First-principles data

1. Hf$_{4}$CuAu$_{3}$Ge$_{8}$ (I$\bar{4}$2m): PET-OMat-S (machine-learned potential) E$_{f}$ -0.4 eV atom⁻¹
2. Ga$_{4}$AlSb$_{5}$ (Cm), +0.75% uniaxial strain along [0001]: PET-MAD-S 1.6 (machine-learned potential) cell volume per atom 29 A^3/atom
3. Cd$_{3}$SnS$_{3}$Te (Amm2): SCAN+rVV10 (remark: doubtful: it includes the strain energy of another functional's geometry) E$_{f}$ -0.5 eV atom⁻¹
4. Mo$_{3}$Sb (Pm$\bar{3}$n): PET-MAD-S 1.6 (machine-learned potential) cell volume per atom 17 A^3/atom
5. Ta$_{2}$W$_{3}$Mo$_{2}$ (R$\bar{3}$m), +2% biaxial strain in the (0001) plane: PET-MAD-S 1.6 (machine-learned potential) cell volume per atom 17 A^3/atom
6. C$_{10}$H$_{10}$Cl$_{2}$CdN$_{6}$O$_{2}$ (P$\bar{1}$): r²SCAN+D3(BJ)-ATM (remark: doubtful) electron band mass 4.28 m₀
7. Zr5BSn3 (P63/mcm), +1% uniaxial strain along [1-100]: PET-OMat-S (machine-learned potential) cell volume per atom 21 A^3/atom
8. Ti$_{2}$AlSi$_{2}$ (Immm): PBEsol θ$_{D}$ from elastic constants 631.8 K